HSE run on TaMnRuGa in F-43m, (110) surface plane, 6.4 Å slab (remark: doubtful: it includes the strain energy of another functional's geometry) finished: surface energy = 1.26 J/m2
r²SCAN run on Ta4W3 in I4/mmm, neutral tungsten-site vacancy (next to 8 Ta), cell size N_atoms = 35 finished: density of states within about 0.4 eV of the Fermi level = 0.822 states/eV per atom
r²SCAN run on TiNi3Zn2 in P-3m1 finished: formation energy = -0.34 eV/atom
PET-OMat-S (machine-learned potential) run on InGa5Sb6 in P1, Cd substituting for In, 1 in 4 finished: substitution energy = 0.29 eV